First-principles data

With LAK on r2SCAN geometries, we obtain for an H atom (neighbours Zn at 1.64 Å (which has 3 O), In at 2.02 Å (4 O); nearest O at 2.71 and 2.77 Å) at interstitial H (charge -1; as H on metal; nearest metals Zn at 1.6 Å, In at 2.0 Å, In at 3.3 Å, In at 3.3 Å and Zn at 3.4 Å) in amorphous InGaZnO_x (In/Ga/Zn molar ratio 5/1/6) (remark: such values missed their lab check, which had only other elements; a learned potential made the glass; usually not the lowest form at this charge) a ²H NMR quadrupolar coupling parameter C_Q of 0.046 MHz and an asymmetry parameter of the nuclear quadrupole interaction of 0.61. Calculations on an H atom (of a hydroxyl; nearest O at 0.993 and 1.66 Å; its O has Ga at 1.88 Å (which has 5 O), Ga at 1.95 Å (4 O); H at 2.00 Å) at an O vacancy with two H 4.0 and 5.8 Å away (charge +2; as one H on metal and a hydroxyl; the missing O was bonded to 3 Ga; the metals nearest to the vacant site are Ga at 2.1 Å, Ga at 2.2 Å, Ga at 2.6 Å, Ga at 2.8 Å and Ga at 3.0 Å) in non-crystalline In-Ga oxide of metal composition In:Ga = 1:5 with LAK on r2SCAN geometries (remark: such values missed their lab check, which had only other elements; a learned potential made the glass; includes a lasting rearrangement of the glass) yield a ²H NMR quadrupolar coupling parameter C_Q of 0.199 MHz and an asymmetry parameter of the nuclear quadrupole interaction of 0.02. With DFT (r2SCAN), we obtain for an H atom (of a hydroxyl; nearest O at 0.980 and 1.90 Å; its O has In at 2.20 Å (which has 6 O), In at 2.24 Å (5 O), In at 2.26 Å (5 O)) at interstitial H (charge +1; as a hydroxyl; nearest metals Zn at 2.5 Å, Ga at 2.6 Å, In at 2.6 Å, In at 2.7 Å and In at 2.7 Å) in amorphous InGaZnO_x (In/Ga/Zn molar ratio 2/3/1) (remark: such values missed their lab check, which had only other elements; a learned potential made the glass) a ²H NMR quadrupolar coupling parameter C_Q of 0.249 MHz and an asymmetry parameter of the nuclear quadrupole interaction of 0.06. Calculations on an H atom (of a hydroxyl; nearest O at 0.974 and 2.15 Å; its O has Ga at 1.94 Å (which has 4 O), Zn at 2.11 Å (4 O), Zn at 2.14 Å (4 O)) at interstitial H (charge +1; as a hydroxyl; nearest metals Ga at 2.4 Å, Zn at 2.5 Å, Zn at 2.6 Å, Ga at 2.8 Å and Ga at 3.1 Å) in non-crystalline Ga-Zn oxide of metal composition Ga:Zn = 2:1 with HSE06 on r2SCAN geometries (remark: such values missed their lab check, which had only other elements; a learned potential made the glass) yield a ²H NMR quadrupolar coupling parameter C_Q of 0.275 MHz and an asymmetry parameter of the nuclear quadrupole interaction of 0.01. With LAK on r2SCAN geometries, we obtain for an H atom (neighbours In at 1.83 Å (which has 4 O); nearest O at 2.41 and 2.62 Å; H at 1.44 Å) at two interstitial H from a split H2 (charge 0; as one H on metal and a hydroxyl; the metals nearest to either H are In at 1.8 Å, Ga at 2.6 Å, In at 2.7 Å, In at 2.7 Å and In at 2.8 Å) in non-crystalline In-Ga oxide of metal composition In:Ga = 2:1 (remark: such values missed their lab check, which had only other elements; a learned potential made the glass) a ²H NMR quadrupolar coupling parameter C_Q of 0.042 MHz and an asymmetry parameter of the nuclear quadrupole interaction of 0.32. Calculations on an H atom (neighbours Zn at 1.73 Å (which has 4 O), In at 1.96 Å (5 O); nearest O at 2.51 and 2.61 Å) at an O vacancy holding one H (charge -1; as H on metal; the missing O was bonded to 1 In, 1 Ga and 1 Zn; nearest metals Zn at 1.5 Å, In at 2.1 Å, Ga at 2.5 Å, Zn at 3.3 Å and Zn at 3.4 Å) in amorphous InGaZnO_x (In/Ga/Zn molar ratio 5/1/3) with LAK on r2SCAN geometries (remark: such values missed their lab check, which had only other elements; a learned potential made the glass; it may ionize in a larger cell; metals trap two of the electrons, and in HSE06 such forms are almost never as stable as charge +1) yield a ²H NMR quadrupolar coupling parameter C_Q of 0.036 MHz and an asymmetry parameter of the nuclear quadrupole interaction of 0.87. With HSE06 on r2SCAN geometries, we obtain for an H atom (neighbours Zn at 1.71 Å (which has 3 O), Ga at 1.74 Å (4 O); nearest O at 2.51 and 2.58 Å) at interstitial H (charge -1; as H on metal; nearest metals Zn at 1.7 Å, Ga at 1.7 Å, Zn at 2.6 Å, Ga at 3.2 Å and In at 3.3 Å) in amorphous InGaZnO_x (In/Ga/Zn molar ratio 1/1/2) (remark: such values missed their lab check, which had only other elements; a learned potential made the glass; usually not the lowest form at this charge; includes a lasting rearrangement of the glass) a ²H NMR quadrupolar coupling parameter C_Q of 0.048 MHz and an asymmetry parameter of the nuclear quadrupole interaction of 0.77. Calculations on an H atom (neighbours Zn at 1.59 Å (which has 3 O), Zn at 1.68 Å (3 O); nearest O at 2.43 and 2.61 Å) at interstitial H (charge -1; as H on metal; nearest metals Zn at 1.6 Å, Zn at 1.7 Å, Ga at 2.5 Å, Zn at 2.9 Å and Zn at 2.9 Å) in non-crystalline Ga-Zn oxide of metal composition Ga:Zn = 1:2 with LAK on r2SCAN geometries (remark: such values missed their lab check, which had only other elements; a learned potential made the glass; usually not the lowest form at this charge; includes a lasting rearrangement of the glass) yield a ²H NMR quadrupolar coupling parameter C_Q of 0.081 MHz and an asymmetry parameter of the nuclear quadrupole interaction of 0.33.